DFT results

- B12Fe80Si8 metallic glass: DFT (r2SCAN) (remark: a learned potential made the glass) density 7.202 g/cm³, mean coordination 12.3, mean bond length 2.513 Å, formation energy 0.000632 eV/atom
- a-Al2O3-MgO-La2O3-SiO2 (36.2 mol% Al2O3, 8.7 mol% La2O3 and 7.2 mol% SiO2, balance MgO): a learned potential density 3.461 g/cm³, number density 80.16 atoms/nm³, mean coordination of the cations 4.753
- a-Ge20Se42Si14Te24: r2SCAN+rVV10 (remark: a learned potential made the glass) density 4.286 g/cm³, Young's modulus 17.1 GPa, mean coordination 2.67, mean bond length 2.442 Å, formation energy -0.187 eV/atom
- amorphous Fe52B24Co13Nb11: DFT (r2SCAN) (remark: a learned potential made the glass) density 7.572 g/cm³, mean coordination 12.0, mean bond length 2.496 Å, formation energy -0.0205 eV/atom
- a-Al0.51Si0.49OxNy (N/(N+O) = 0.33): a learned potential density 2.809 g/cm³, number density 83.68 atoms/nm³, mean coordination of the cations 4.151
- a-Si0.64Ta0.36OxNy (N/(N+O) = 0.34): a learned potential density 4.579 g/cm³, number density 70.72 atoms/nm³, mean coordination of the cations 4.399
- Cu25Ta7Ti16Zr52 metallic glass: DFT (r2SCAN) (remark: a learned potential made the glass) density 7.291 g/cm³, mean coordination 12.3, mean bond length 2.997 Å, formation energy 0.0499 eV/atom
- a-SiO2-Al2O3-ZrO2 (22.7 mol% Al2O3 and 14.7 mol% ZrO2, balance SiO2): r2SCAN+rVV10 (remark: a learned potential made the glass) density 2.948 g/cm³, Young's modulus 89.8 GPa, mean coordination of the cations 4.36, mean bond length 1.764 Å, formation energy -3.10 eV/atom
- a-SnO2-ZnO-Ga2O3-In2O3 (28.6 mol% ZnO, 6 mol% Ga2O3 and 3.8 mol% In2O3, balance SnO2): r2SCAN+rVV10 (remark: a learned potential made the glass) density 6.283 g/cm³, Young's modulus 119 GPa, mean coordination of the cations 5.36, mean bond length 2.043 Å, formation energy -1.74 eV/atom
- a-La2O3-TiO2 (37 mol% La2O3, balance TiO2): r2SCAN+rVV10 (remark: a learned potential made the glass) density 5.339 g/cm³, Young's modulus 91.0 GPa, mean coordination of the cations 6.42, mean bond length 2.277 Å, formation energy -3.61 eV/atom
- a-Hf0.68Zr0.17Al0.1Si0.05OxNy (N/(N+O) = 0.2): r2SCAN+rVV10 (remark: a learned potential made the glass) density 8.124 g/cm³, Young's modulus 152 GPa, mean coordination of the cations 5.96, mean bond length 2.090 Å, formation energy -3.19 eV/atom
- a-As19S5Se59Te17: r2SCAN+rVV10 (remark: a learned potential made the glass) density 4.555 g/cm³, Young's modulus 15.5 GPa, mean coordination 2.24, mean bond length 2.463 Å, formation energy 0.0333 eV/atom
- a-In0.73Sn0.16Ga0.11O1.58: r2SCAN+rVV10 (remark: a learned potential made the glass) density 6.768 g/cm³, Young's modulus 118 GPa, mean coordination of the cations 5.66, mean bond length 2.127 Å, formation energy -1.80 eV/atom
- amorphous Mg50Zr30Ti20: DFT (r2SCAN) (remark: a learned potential made the glass) density 3.769 g/cm³, mean coordination 12.3, mean bond length 3.122 Å, formation energy 0.160 eV/atom
- a-Si0.89Al0.11OxNy (N/(N+O) = 0.65): r2SCAN+rVV10 (remark: a learned potential made the glass) density 2.934 g/cm³, Young's modulus 201 GPa, mean coordination of the cations 4.02, mean bond length 1.726 Å, formation energy -1.68 eV/atom
- a-In0.69Sn0.21Zn0.1O1.555: r2SCAN+rVV10 (remark: a learned potential made the glass) density 6.725 g/cm³, Young's modulus 104 GPa, mean coordination of the cations 5.53, mean bond length 2.125 Å, formation energy -1.75 eV/atom